amorphous HfO₂ with 6.7×10¹⁴ OH/cm², reaction O-H* + ZrCl4 → O-ZrCl3* + HCl at a full inhibitor layer of butanethiol (bound by BuSH + OH* → C4H9S* + H2O; 3.3 per nm²), less one molecule per cell,, lateral cell area 1.19 nm², under 10 Pa of gas / transition-state theory on r2SCAN+rVV10 (remark: not checked against measurements; an unconfirmed saddle; one patch of a glass that a learned potential made; with estimated vibrations) / Arrhenius activation energy at 250 °C, relative to the adsorbed state 0.97 eV / log10 of the attempt frequency for reaction from the adsorbed state in s⁻¹ at 250 °C 13.1 / common logarithm of the forward reaction rate coefficient (per second, from the adsorbed state) at 250 °C 3.7 / log10(k_rev/s⁻¹) at 250 °C 12.6 / decadic logarithm of the reaction probability per incident molecule at 250 °C -0.1